Simulation summary

r2SCAN+rVV10 run on InSb, Ru at an interstitial site (remark: the spin is unsure; a lower state may be missing; the guest may have taken a host atom's site) finished: unpaired electron count at charge +2 = 0.0
r2SCAN+rVV10 run on ordered Mg0.75Cd0.25Te [P-43m, No. 215], Bi atom occupying a Te lattice site, chemically ordered alloy (remark: the spin is unsure) finished: unpaired electron count at charge +3 = 0.0, unpaired electron count at charge +2 = 1, unpaired electron count at charge +1 = 2, unpaired electron count at charge 0 = 1, unpaired electron count at charge -1 = 0.0, on-site magnetic moment of Bi in the +2 charge state, integrated over the PAW sphere = 0.46 Bohr magnetons